formula & symmetry & system & method & remark & result \\
\hline
non-crystalline In–Ga–Zn oxide with [In]:[Ga]:[Zn] = 2:3:1 & - & O atom (neighbours Ga at 1.82 Å (which has 4 O), Ga at 1.86 Å (4 O), Zn at 1.91 Å (3 O); 3.62 Å from the defect) at an O vacancy (charge 0; the missing O was bonded to 2 Ga and 1 Zn; nearest metals Ga at 0.9 Å, Ga at 2.0 Å, Zn at 2.2 Å, Zn at 2.9 Å and Ga at 3.2 Å) & LAK ΔSCF on r2SCAN geometries & not checked against measurements; a learned potential made the glass; includes a lasting rearrangement of the glass & core-level O 1s binding-energy shift (relative to its element's mean in the defect-free film) 0.76 eV \\
non-crystalline In–Ga–Zn oxide with [In]:[Ga]:[Zn] = 1:4:1 & - & O atom (of a hydroxyl; neighbours Ga at 1.97 Å (which has 4 O), Ga at 2.04 Å (4 O), Zn at 2.09 Å (4 O); H at 1.002 Å; 1.0 Å from the defect) at interstitial H (charge -1; as a hydroxyl; nearest metals Ga at 2.3 Å, Zn at 2.6 Å, Ga at 2.6 Å, In at 2.8 Å and Zn at 2.9 Å) & HSE06 ΔSCF on r2SCAN geometries & a learned potential made the glass; metals trap two of the electrons, and in HSE06 such forms are almost never as stable as charge +1; includes a lasting rearrangement of the glass; without the cell's charged background, about 0.2 eV higher per unit of positive charge & core-level O 1s binding-energy shift (relative to its element's mean in the defect-free film) 1.91 eV \\
Mo(110) with half a monolayer of O adsorbed at three-fold hollows in a (2×1) pattern & - & O atom (in C4H10O3P; bonded to P, and to Mo of the surface; accepting an H bond from O) of reacted BuPO3H2 (split into C4H10O3P (on Mo) and H (on O)), θ = 0.55 nm⁻² & PBEsol ΔSCF on r2SCAN+rVV10 geometries & not checked against measurements; other products may be lower & core-level O 1s binding-energy shift (relative to O bonded to P in gaseous BuPO3H2, after adding the adsorbate-free surface's work function) -0.04 eV \\
alpha-Al2O3 & R-3c & Y on Al's site next to interstitial O, charge 0, atom: O with 1 O at 1.43 Å and 3 Al at 1.85 to 1.97 Å, bonded to the defect's own O & r2SCAN ΔSCF & such values missed their lab check & core-level O 1s binding-energy shift (relative to the perfect crystal) 2.22 eV; initial-state part of the O 1s shift (relative to the perfect crystal) 2.46 eV; final-state (screening) part of the O 1s shift (relative to the perfect crystal) -0.24 eV \\
Al2O3/cation-terminated In0.5Ga0.5As(001) & - & O atom (bonded to 1 Al at 1.81 Å, 1 Ga at 1.97 Å and 1 In at 2.15 Å; 5.0 Å from the defect's centre; 0.2 Å into the amorphous Al2O3 from the interface) at an O vacancy (charge +2; at the interface) in a stack & HSE06 ΔSCF & atoms' shifts narrowly missed their lab check; one small model of the interface; the alloy is an ordered stand-in; not converged with the cell's size & core-level O 1s binding-energy shift (relative to the same atom without the defect) 1.37 eV \\
bilayer of a-HfO2 on top of a-In3GaZn2O8 & - & O atom (bonded to 1 H at 0.98 Å and 2 Hf at 2.22 to 2.32 Å; bonded to the added H; 5.7 Å into the amorphous HfO2 from the interface) at interstitial H (charge +1; 5.6 Å into the amorphous HfO2 from the interface) in a stack & HSE06 ΔSCF & atoms' shifts narrowly missed their lab check; one small model of the interface & core-level O 1s binding-energy shift (relative to the mean line inside the amorphous HfO2 without the defect) 1.75 eV \\
amorphous In-Ga-Zn oxide (In:Ga:Zn = 2:1:3) & - & O atom (neighbours Zn at 1.92 Å (which has 4 O), Zn at 2.02 Å (4 O), In at 2.16 Å (5 O), Zn at 2.16 Å (4 O); 2.25 Å from the defect) at an O vacancy (charge 0; the missing O was bonded to 3 In and 1 Zn; nearest metals In at 1.9 Å, Zn at 2.3 Å, In at 2.4 Å, In at 2.5 Å and Zn at 2.8 Å) & HSE06 ΔSCF on r2SCAN geometries & not checked against measurements; a learned potential made the glass; it may ionize in a larger cell & core-level O 1s binding-energy shift (relative to its element's mean in the defect-free film) -0.47 eV \\
GeO2 on (001) germanium & - & O atom (bonded to 2 Ge at 1.74 to 1.76 Å with an angle of 135°; 2.2 Å from the defect's centre; 0.2 Å into the amorphous GeO2 from the interface) at an O vacancy (charge 0; 0.9 Å into the Ge from the interface) in a stack & PBEsol ΔSCF on HSE06 geometries & atoms' shifts narrowly missed their lab check; one small model of the interface & core-level O 1s binding-energy shift (relative to the same atom without the defect) -0.01 eV; initial-state part of the O 1s shift (relative to the same atom without the defect) 0.15 eV; final-state (screening) part of the O 1s shift (relative to the same atom without the defect) -0.16 eV \\
OH-terminated amorphous InGaZnO4 (6.9 OH nm⁻²) & - & O atom (in C6H17HfN2O; bonded to H and Hf) of the adsorbed product of the step O-Hf(NEtMe)3* + H2O → O-Hf(NEtMe)2(OH)* + HNEtMe (earlier: Hf(NEtMe)4 binds at O-H and loses NEtMe as HNEtMe), θ = 0.86 nm⁻² & r2SCAN ΔSCF on r2SCAN+rVV10 geometries & not checked against measurements; one small patch, and a learned potential made the glass; the surface is metastable, as it has a lower form; the product may have lower forms & core-level O 1s binding-energy shift (relative to O bonded to 2 H in gaseous H2O) -3.99 eV; initial-state part of the O 1s shift (relative to O bonded to 2 H in gaseous H2O) -0.94 eV; final-state (screening) part of the O 1s shift (relative to O bonded to 2 H in gaseous H2O) -3.05 eV \\
clean (100) surface of MgO & - & O atom (bonded to C, and to Mg of the surface; one of 2 alike) of intact adsorbed Mo(CO)6, θ = 0.71 nm⁻² & HSE06 ΔSCF on r2SCAN+rVV10 geometries & not checked against measurements; a bond of the surface opens & core-level O 1s binding-energy shift (relative to O bonded to C in gaseous hexacarbonylmolybdenum) -2.36 eV \\
SiO2 on (001) silicon & - & O atom (bonded to 2 Si at 1.61 to 1.64 Å with an angle of 134°; 3.1 Å from the defect's centre; 0.3 Å into the amorphous SiO2 from the interface) at a Si dangling bond (backed by three O) with added OH (charge 0; 2.6 Å into the amorphous SiO2 from the interface) in a stack & HSE06 ΔSCF & atoms' shifts narrowly missed their lab check; one small model of the interface & core-level O 1s binding-energy shift (relative to the same atom without the defect) 0.16 eV \\
amorphous ZrO2 on amorphous Al2O3 & - & O atom (bonded to 4 Zr at 2.07 to 2.78 Å; 3.1 Å from the defect's centre; 5.9 Å into the amorphous ZrO2 from the other interface) at an O vacancy (charge +2; 5.7 Å into the amorphous ZrO2 from the interface) in a stack & HSE06 ΔSCF & atoms' shifts narrowly missed their lab check; one small model of the interface; includes a wider rearrangement of the stack & core-level O 1s binding-energy shift (relative to the mean line inside the amorphous ZrO2 without the defect) 0.66 eV \\
(110) silicon with HfO2 over an interlayer of SiO2 & - & O atom (bonded to 2 Si at 1.62 to 1.65 Å with an angle of 140°; 4.4 Å from the defect's centre; 0.6 Å into the amorphous SiO2 from the Si/SiO2 interface at the channel's lower face) at interstitial H (charge -1; 0.6 Å into the amorphous SiO2 from the SiO2/HfO2 interface nearest the channel's lower face) in a stack & PBEsol ΔSCF on HSE06 geometries & atoms' shifts narrowly missed their lab check; one small model of the interface & core-level O 1s binding-energy shift (relative to the mean line inside the amorphous SiO2 on the channel's upper face without the defect) -0.89 eV; initial-state part of the O 1s shift (relative to the mean line inside the amorphous SiO2 on the channel's upper face without the defect) -0.23 eV; final-state (screening) part of the O 1s shift (relative to the mean line inside the amorphous SiO2 on the channel's upper face without the defect) -0.66 eV \\
bilayer of a-HfO2 on top of a-InGaZn4O7 & - & O atom (bonded to 1 H at 0.98 Å, 1 Zn at 1.95 Å and 1 Hf at 2.15 Å; bonded to the added H; 0.2 Å into the amorphous HfO2 from the interface) at an O vacancy with added H (charge +3; 1.0 Å into the amorphous HfO2 from the interface) in a stack & r2SCAN ΔSCF on HSE06 geometries & atoms' shifts narrowly missed their lab check; one small model of the interface; includes a wider rearrangement of the stack; atoms move off their sites; the passivant doesn't stay bonded at the defect & core-level O 1s binding-energy shift (relative to the same atom without the defect) 2.32 eV \\
amorphous In-Ga-Zn oxide (In:Ga:Zn = 2:1:1) & - & O atom (of a hydroxyl; neighbours Ga at 1.87 Å (which has 4 O), In at 2.17 Å (6 O); H at 0.983 Å; 0.98 Å from the defect) at interstitial H (charge +1; as a hydroxyl; nearest metals Ga at 2.3 Å, In at 2.6 Å, In at 2.8 Å, Ga at 3.1 Å and In at 3.2 Å) & LAK ΔSCF on r2SCAN geometries & a learned potential made the glass; includes a lasting rearrangement of the glass; without the cell's charged background, about 0.2 eV higher per unit of positive charge & core-level O 1s binding-energy shift (relative to its element's mean in the defect-free film) 1.74 eV \\
baddeleyite-type hafnium oxide & - & Hf-site Ti neighboring Hf-site Sr (TiHf–SrHf), charge -2, atom: O with 1 Ti at 1.77 Å, 1 Hf at 2.12 Å and 1 Sr at 2.36 Å, 1.8 Å from the defect & PBEsol ΔSCF on r2SCAN geometries & such values missed their lab check & core-level O 1s binding-energy shift (relative to the same site in the perfect crystal) -0.50 eV; core-level O 1s binding-energy shift (relative to the mean over O's sites in the perfect crystal) -0.74 eV \\